First-principles data

## MgCr6P4 (P-6m2), neutral Cr-on-P antisite (6-fold site), 33-atom cell
LDA results
remark: doubtful
total spin magnetic moment of the cell: 1.634 Bohr magnetons